Simulation summary

Formula; Space group; Case; Functional; Magnetic moment [μB/atom]
WIr2Co; I4/mmm, no. 139; -; hybrid DFT (HSE06); 0.56
FeIr3Ga2; P4/mmm, no. 123; biaxially strained by +1% in the (110) plane; DFT (PBEsol); 0.66